r2SCAN, of the electrons alone gives BeThO3 (P21) a birefringence of 0.036 and a refractive index of 1.995.
r2SCAN, of the electrons alone, at long wavelengths gives monoclinic K3NaAu2P2 (#6) a birefringence of 0.922 and a refractive index of 2.653.
r2SCAN, of the electrons alone, at long wavelengths predicts that monoclinic sulfur trioxide (#14) has a birefringence of 0.115 and a refractive index of 1.572.
r2SCAN, of the electrons alone, at long wavelengths gives monoclinic CsRb2I6Br (#12) a birefringence of 0.827 and a refractive index of 2.022.
r2SCAN, of the electrons alone, at long wavelengths gives 1T-germanium diiodide a birefringence of 0.588 and a refractive index of 2.712.
r2SCAN, of the electrons alone, at long wavelengths gives Bi2O2S (I4/mmm) a birefringence of 0.306 and a refractive index of 3.121.
r2SCAN, of the electrons alone, at long wavelengths gives monoclinic KNaLuF5 (#12) a birefringence of 0.020 and a refractive index of 1.433.
r2SCAN, of the electrons alone, at long wavelengths predicts that Li2Si4O9 (R3) has a birefringence of 0.025 and a refractive index of 1.468.